Calculated properties

amorphous gallium-zinc oxide (5:1 Ga:Zn), O atom (bonded to 2 Ga and 1 Zn; 3.22 Å from the defect) at interstitial H (charge -1; as a hydroxyl; nearest metals Ga at 2.5 Å, Ga at 2.8 Å, Ga at 2.8 Å, Ga at 2.8 Å and Zn at 3.2 Å); LAK on r²SCAN geometries (remark: such values missed their lab check; a learned potential made the glass; metals trap two of the electrons); ¹⁷O NMR quadrupolar coupling parameter C_Q 4.06 MHz
loss of one F atom from adsorbed MoOF4 to the Mo(321) surface, leaving MoOF3* and F*; harmonic transition-state theory on r²SCAN+rVV10//rev-vdW-DF2 (remark: the same calculation in rev-vdW-DF2 missed its lab check on barriers; it probably has a faster way to split; no saddle, as the path falls straight to the products; further bonds break past the saddle); log10 k_fwd (s⁻¹) at 200 °C 13.0; log10 k_fwd (s⁻¹) at 300 °C 13.1; log10 k_fwd (s⁻¹) at 400 °C 13.1; log₁₀(k_−1/s⁻¹), reverse step, per site with θ = 1 for each reacting adsorbate, T = 300 °C -1.2; log10 of the reaction probability per gas-surface collision at 300 °C 0.0
monoclinic HfO2(001) hydroxylated to 7.6 bridged OH groups/nm², surface O atom (bonded to 2 Hf, and to Hf of the adsorbate; level with the adsorbate-free surface's top heavy atom) beside reacted HfCp(NMe2)3 (turned into C11H24HfN3 (with H from the slab, on Hf and O)), coverage 0.95 × 10¹⁴ cm⁻²; r²SCAN+rVV10 (remark: other products may be lower); minimum O–Hf bond length 2.11 angstrom; longest O–Hf bond 2.18 angstrom; O(surface)-Hf(adsorbate) bond distance 2.09 angstrom
Cu at the Ir(111)/N-terminated wurtzite AlN(000-1) coincidence interface, interfacial solute density of one atom per 0.77 nm², 4:3 surface cells in coincidence at 30°, AlN side strained by 1% and 1%; r2SCAN (remark: not checked against measurements; an idealized interface, with no sites tried inside the AlN; the fracture surfaces are metastable; includes a transfer of charge that parted faces wouldn't have); ΔE_seg^s, bulk Ir substitutional site → AlN fracture surface (negative if segregation is favored) -0.41 eV
HfZrO4 (Pc), Si_Hf–C_O pair, polar orthorhombic phase, Hf and Zr in alternate (001) planes, charge +1, spin 1/2, on the O site with 2 Hf and 1 Zr at a mean 2.11 Å, about C1 symmetry, nucleus: C with 1 O at 1.44 Å, 1 Si at 1.85 Å and 1 Zr at 2.45 Å, part of the defect and with the most spin; HSE06; smallest-magnitude principal component of the carbon-13 HFC tensor 31.3 MHz; middle principal component of the carbon-13 HFC tensor (ordered by magnitude) 35.8 MHz; ¹³C hyperfine tensor eigenvalue with the largest absolute value 242 MHz; core spin-polarisation contribution to the ¹³C Fermi contact term -79.9 MHz
aqueous Si(OH)3-N(CH3)SiH3, before any attack on the bond shown by the dash; ωB97M-V/SMD//B3LYP-D4; Wiberg bond index (WBI) for the Si-N bond to the departing group 0.76; IAO-derived charge of the silicon center 1.90 e; leaving N atom charge (IAO) -1.04 e; highest occupied molecular orbital (HOMO) energy -9.445 eV; E_LUMO (possibly a diffuse state) 0.720 eV
a-InGaZnO4 (low density, 5.24 g/cc), O atom (bonded to 1 In, 1 Ga and 1 Zn; 2.86 Å from the defect) at an O vacancy with one H 4.2 Å away (charge -1; as H on metal; the missing O was bonded to 2 In and 1 Zn; the metals nearest to the vacant site are In at 1.6 Å, In at 1.8 Å, Zn at 2.2 Å, Zn at 2.6 Å and In at 3.4 Å); r2SCAN (remark: such values missed their lab check; a learned potential made the glass; metals trap two of the electrons, and in HSE06 such forms are almost never as stable as charge +1); ¹⁷O NMR quadrupolar coupling parameter C_Q 4.88 MHz; asymmetry parameter of the nuclear quadrupole interaction 0.22
the gas-phase dissociative ionization e⁻ + NbEtCl4 → NbEtCl3 + Cl⁺ + 2 e⁻; CCSD(T)//ωB97X-D3(BJ) (remark: not checked against measurements; some of this molecule's thresholds have a large triples correction); 0 K thermochemical threshold energy 16.11 eV
4H-SiC (P63mc), Sb on Si's site, 4H polytype, hexagonal (h) Si site, charge +1; HSE06 (partly with r²SCAN force constants) + T-matrix (remark: not checked against measurements; the defect's scattering is probably a little low; a charged defect's resonance can depend on the cell's size; from a small supercell, whose images affect the defect strongly); lowest-lying phonon scattering resonance frequency, phase-shift derived, sharp or broad 5.1 THz
2-atom Ru cluster on clean Ge(100), p(2×2) asymmetric-dimer reconstruction, best structure found, including reacted configurations; HSE06+D3(BJ)//r²SCAN+rVV10 (remark: the same calculation in r2SCAN+rVV10 missed its lab check; an atom lies within the surface; the lowest form lies wholly beneath the top layer; it reacts with the surface, and a lower structure may well be missing); −E_form per atom of the adsorbed cluster, relative to isolated adatoms (positive = stable) -0.52 eV; average energy per atom needed to remove all atoms of the cluster from the surface to vacuum as free atoms 5.04 eV
W2C (P-31m), Y_W; optB86b-vdW on r²SCAN geometries (remark: not checked against measurements); solution energy of Y relative to bulk Y and bulk W 0.09 eV
amorphous Si3N4 with F and NH surface densities of 4.3 and 4.3 nm⁻², respectively, etch step (*N)SiF3 + CF4(g) → *N(CF3) + SiF4(g) (CF4 breaking the last Si-N back bond; once the site has reacted with 2 HF), Si site, reactant r(Si-F) = 1.57, 1.58, 1.58 Å and r(Si-N) = 1.67 Å, rupture of the 1.67 Å bond, A_cell = 1.16 nm²; RPBE//r²SCAN+rVV10 (remark: not checked against measurements; one patch of a glass that a learned potential made; one site of one small amorphous model; the surface is metastable, as it has a lower form); adsorption energy E_ads before reaction (negative = exothermic) 0.11 eV
wurtzite GaN (P6_3mc), H_i–In_Ga pair, total magnetic moment 1 μB for q = 0 and 0 μB for q = -1, metastable configuration at q = 0; r2SCAN (remark: one charge is never the lowest (negative U); the pair isn't bound at some charges; this method missed its lab check); ε(0/−1) − Ev 1.39 eV; Ec − ε(0/−1) 0.98 eV
In-Ga-Zn oxide (amorphous, 2:1:3 metal atomic ratio), Ga atom (bonded to 5 O; 2.90 Å from the defect) at interstitial H (charge -1; as a hydroxyl; nearest metals Zn at 2.3 Å, In at 2.5 Å, Zn at 2.6 Å, In at 2.8 Å and In at 2.8 Å); r2SCAN (remark: not checked against measurements; a learned potential made the glass; it may ionize in a larger cell; metals trap two of the electrons, and in HSE06 such forms are almost never as stable as charge +1; without the cell's charged background, about 0.2 eV higher per unit of positive charge; with the core hole its sign may differ); initial-state gallium 1s core-electron binding energy minus its mean value in the film without defects 0.16 eV; ΔEB(Ga 1s, initial state) with respect to the same site in the defect-free cell 0.09 eV
a Si dangling bond (backed by three O) with added O near the interface of SiO2 on Si(110), 4.3 Å into the amorphous SiO2 from interface 2; r2SCAN (remark: one site in one model; the site was built around H, so may be tight; a lower structure may be missing; not checked against measurements); defect passivation energy with chemical potentials set by O2 molecules (Fermi energy at Si midgap, negative if exothermic) -2.90 eV; energy of passivation by H2O with release of H2 (exothermic if negative), Fermi level at mid-gap of silicon -0.42 eV
tetragonal P4mm BaTiO3(001) ferroelectric capacitor with Pt(001) electrodes under short-circuit boundary conditions, 17 cation planes thick, ending in TiO2, fcc Pt strained to fit the film, abrupt single-domain model, with Hf in place of all the outermost cations at its top interface, polarized toward the top interface, at the interface that the polarization points away from; r²SCAN+rVV10 (remark: not checked against measurements); interface distance d from the film's terminal cations to the electrode's first atomic layer 2.17 angstrom; intralayer buckling of the electrode's 1st layer 0.00 angstrom; areal Bader charge density of the nearer half of the electrode 0.53 e/nm²; ⟨q_Bader⟩ of the film's outermost O atoms -1.14 e; height of the film's outermost O atom relative to its last cation plane 0.06 angstrom
the gas-phase oxidative addition IrH(PF3)3 + N2H4 → IrH(NH2)2(PF3)3; ωB97X-D3(BJ); Ir partial charge in the first reactant (Hirshfeld scheme) -0.23 e; reactive nitrogen–nitrogen bond length in the second reactant 1.42 angstrom; order of the reacting nitrogen-nitrogen bond in the second reactant from Mayer analysis 1.08; Hirshfeld stockholder charge on the N atom where the second reactant reacts -0.23 e
bare Co(0001), F atom (bonded to 3 Co of the surface; one of 2 alike) of the adsorbed product of the step WF5* → WF4* + F* (earlier: WF6 dissociates at its bond to F), coverage 1.19 per nm²; r²SCAN ΔSCF on r²SCAN+rVV10 geometries (remark: not checked against measurements; the product may have lower forms); BE(F 1s) + Φ(adsorbate-free surface) − BE(F 1s, F bonded to W in WF6 gas) -4.63 eV; F 1s BE shift, initial-state part (adsorbate-free surface WF added, reference: F bonded to W in gas-phase WF6) -1.51 eV; F 1s BE shift due to final-state effects, referenced to F bound to W in WF6 vapor (WF of the adsorbate-free surface added to the BE) -3.12 eV
HCOOH* → COOH* + H* on EtCp-precovered Ru(10-15) (1.8 EtCp/nm²), in-plane cell area 1.69 nm²; rev-vdW-DF2 (remark: this method missed its lab check on clean surfaces' barriers; the saddle is mainly another motion than the bond's breaking); reverse reaction barrier with respect to separately adsorbed products 0.83 eV
CoSi (P213), interstitial N, most stable site, N next to 2 Si and 3 Co, N taken from NH3 with release of H2; PBEsol on rescaled r²SCAN geometries (remark: not checked against measurements); dissolution energy neglecting zero-point vibrations 3.95 eV; energy of solution corrected for zero-point vibrations using r2SCAN frequencies 3.56 eV
Al2SbAs (P-4m2), Cr_Al, chemically ordered alloy; HSE06 (remark: spin-orbit coupling matters here, and is left out; less sure for a partly filled d or f shell; this method missed its lab check); ε(0/−1) − Ev 0.79 eV; Ec − ε(0/−1) 0.55 eV
amorphous gallium-zinc oxide (1:1 Ga:Zn), O atom (bonded to 1 Ga and 2 Zn; to 2 Ga and 2 Zn without the defect; 3.22 Å from the defect) at an O vacancy holding two H (charge +2; as one H on metal and a hydroxyl; the missing O was bonded to 1 Ga and 2 Zn; nearest metals Ga at 1.7 Å, Zn at 2.1 Å, Zn at 2.1 Å, Zn at 2.9 Å and Zn at 3.8 Å); r2SCAN (remark: not checked against measurements; a learned potential made the glass; without the cell's charged background, about 0.2 eV higher per unit of positive charge; with the core hole its sign may differ); initial-state oxygen 1s core-electron binding energy minus its mean value in the film without defects 0.16 eV; ΔEB(O 1s, initial state) with respect to the same site in the defect-free cell 0.29 eV
α-Al2O3 (R-3c), C on O's site next to Y on Al's site, charge +1, spin 1/2, about C1 symmetry, nucleus: C with 1 O at 1.54 Å, 3 Al at 1.98 to 2.10 Å and 1 Y at 2.49 Å, part of the defect and with the most spin; HSE06 (remark: a lower, rearranged state exists); smallest-magnitude principal component of the carbon-13 HFC tensor 0.54 MHz; middle principal component of the carbon-13 HFC tensor (ordered by magnitude) 3.84 MHz; ¹³C hyperfine tensor eigenvalue with the largest absolute value 215 MHz; core spin-polarisation contribution to the ¹³C Fermi contact term -79.9 MHz
gas-phase reaction [YMe3]2 → 2 YMe3; a collision-limit estimate on CCSD(T)//PBE0-D3(BJ) (remark: not checked against measurements); log10 k∞ (s⁻¹), upper bound, 200 °C -5.8; log10 k∞ (s⁻¹), upper bound, 300 °C -1.3; log10 k∞ (s⁻¹), upper bound, 400 °C 1.8